We ran r2SCAN meta-GGA on an O atom (bonded to 2 In and 2 Zn; 3.64 Å from the defect) at interstitial H (charge -1; as H on metal; nearest metals In at 1.9 Å, In at 2.0 Å, Ga at 2.7 Å, Ga at 2.8 Å and Zn at 3.0 Å) in InGaZnO4 quenched into the amorphous state at 3 K ps⁻¹ (remark: such values missed their lab check; a learned potential made the glass; usually not the lowest form at this charge) and found that its ¹⁷O quadrupole coupling C_Q (eQV_zz/h) is 3.81 MHz and its EFG asymmetry parameter η is 0.14.